Simulation summary

At the SevenNet-0 (machine-learned potential) level, CoVSe4 [Cmmm] shows a lowest optical-branch frequency at the BZ center (negative for an imaginary mode) of -98.80 1/cm.